First-principles data

Q: What does SCAN+rVV10 give for hexagonal In5AlZr12N6 [P-62m, No. 189] (remark: doubtful: it includes the strain energy of another functional's geometry)?
A: The formation energy referenced to the P63/mmc phases of Zr2InN and Zr2AlN is 1.447 meV per atom.